Computed values

* Ag3BiTe3 in R-3: HSE06 hybrid DFT computed least direct gap 1.39 eV, computed band gap with spin-orbit coupling 0.68 eV
* Nb3GeN in Cmcm: r2SCAN meta-GGA density 8.37 g/cm³, energy above competing phases 27 meV/atom, cohesive energy 6.41 eV/atom, states at Fermi level 0.40 per eV per atom
* tetragonal SnBaLi₂Te₄ in I-42m: the study of doping limits (r2SCAN, against HSE06's band edges) n-type doping limit below the conduction-band bottom -0.036 eV, p-type doping limit above the valence-band top -0.05 eV
* orthorhombic NiCu₂TeO₆ in Ibca: r2SCAN+U formation energy -1.1 eV/atom